[DFT-HSE06] one added water molecule (whole or as two hydroxyls) in amorphous InGaZnO4 (cooled at 3 K/ps), at a site beside a void where it rests at charge 0 as two hydroxyls, with O bonded to Ga at 1.90 Å, In at 2.29 Å, and O bonded to Ga at 1.99 Å, Ga at 2.05 Å, Zn at 2.21 Å, Fermi level at the conduction band minimum, against water vapour (remark: a learned potential made the glass; not checked against measurements, and a related check on crystals missed; without dispersion; one site in one model): formation energy in charge state 0 = -0.85 eV
[a collision-limit estimate on ωB97M(2)//PBE0-D3(BJ)] gas-phase reaction TaF4(OtBu) → TaF4 + OtBu (remark: not checked against measurements): common logarithm of an upper bound on the high-pressure-limit rate constant in s⁻¹ at 200 °C = -32.0, common logarithm of an upper bound on the high-pressure-limit rate constant in s⁻¹ at 300 °C = -23.0, common logarithm of an upper bound on the high-pressure-limit rate constant in s⁻¹ at 400 °C = -16.6